First-principles data

MgZnS2 [P3m1], at 2 GPa | DFT (r2SCAN) | ΔV/V -2.716 %
MgCdSSe [P3m1, #156], at 2 GPa | DFT (r2SCAN) | ΔV/V -3.350 %
GaAl₂P₂As [P3m1, #156], at 1.5 GPa | DFT (r2SCAN) | ΔV/V -1.710 %
trigonal BaSi₂ [P3̄m1, #164], at 2 GPa | DFT (r2SCAN) | ΔV/V -3.472 %
BaSrHf₂O₆ [R3, #146], at 5 GPa | DFT (r2SCAN) | ΔV/V -3.971 %
AgIn₂AsS₂ [I4̄m2, #119], at 4 GPa | hybrid DFT (HSE06) | ΔV/V -5.972 %
ZnSiN2 [P3m1], at 3 GPa | DFT (r2SCAN) | ΔV/V -1.548 %
ordered Sn₀.₅Ge₀.₅ [P3m1, #156], at 1.5 GPa | DFT (r2SCAN) | ΔV/V -2.697 %